Calculated properties

Q: What does HSEsol give for ZnLi2O4 (I41/amd, tetragonal)?
A: The calculated bandgap energy is 0.00 eV.

Task: estimate the PBE result for Al2GaP3 (P3m1, trigonal).
Answer: calculated minimum direct band gap 1.988 eV

Q: What does PBE give for Co3Fe (Pmm2, orthorhombic) (biaxial ε∥ = +1%, (001) plane)?
A: The calculated bandgap energy is 0.00 eV.

Task: estimate the PBE result for ordered Sn0.5Si0.5C (P63mc, hexagonal).
Answer: bulk modulus K 159 GPa

Q: What does r2SCAN give for GeSi7 (P-4m2) (-3% biaxial strain in the (001) plane)?
A: The calculated bandgap energy is 0.37 eV.

Task: estimate the r²SCAN+rVV10 result for MoHfS3Te (P3m1, trigonal).
Answer: average DOS within approximately ±0.2 eV of the Fermi level 0.452 states/eV per atom

Q: What does revPBE give for β-Pd3Mg (Pm-3m)?
A: The average DOS within approximately ±0.2 eV of the Fermi level is 0.950 states/eV per atom.

Task: estimate the revPBE result for SnSi5Ge5C (Cm, monoclinic).
Answer: volume 21.5 Å³/atom